Within r²SCAN, GaAl3N3As [P3m1] is found to have an energy of formation of -0.8 eV per atom. MnFe2Zn [P4/mmm] was studied in PBEsol (remark: doubtful), where its energy of formation equals 0.1 eV per atom. Within HISS, C5H4N2O3S2 [P-1] (at 2 GPa) is found to have a calculated smallest direct gap of 3.612 eV and a hole mass (harmonic mean over directions) of 1.562 m_e. Within PBEsol, RbK5P2 [P3m1] is found to have a lowest optical phonon at the zone centre (negative if imaginary) of 51.49 cm⁻¹. Within LDA, AgAlSiTe4 [I-4] (uniaxial strain ε = +2.4% along [001]) is found to have a hole mass (harmonic mean over directions) of 0.284 m_e. Within LDA+SOC, ReSnS2Se2 [P-3m1] is found to have a density of states within about 0.2 eV of the Fermi level of 0.713 states/eV per atom and a largest spin moment on one atom of 0.050 μB. Within PBEsol, IrCo4Ni2 [R3m] (biaxial ε∥ = -1%, (0001) plane) is found to have a volume of 11 Å³ per atom. potassium niobate [Pm-3m] (under an applied pressure of 4 GPa) was studied in WC, where its mean electron mass equals 0.38 electron masses. AuInGeSe2S2 [C2] (-1.6% uniaxial strain along [100]) was studied in HSE06, where its calculated band gap equals 1.7 eV. In3Al2N4As [Imm2] (biaxial ε∥ = +0.8%, (001) plane) was studied in r²SCAN, where its longest distance from In to its first shell of neighbours equals 2.209 Å and its strain normal to the (001) plane equals -1.022 %. Within r2SCAN+rVV10, Os4Rh5 [I4/mmm] is found to have a volume of 14 Å³ per atom. Within EAM (force field), AuCu7 [Fm-3m] is found to have a lowest optical phonon at the zone centre (negative if imaginary) of 60.54 cm⁻¹.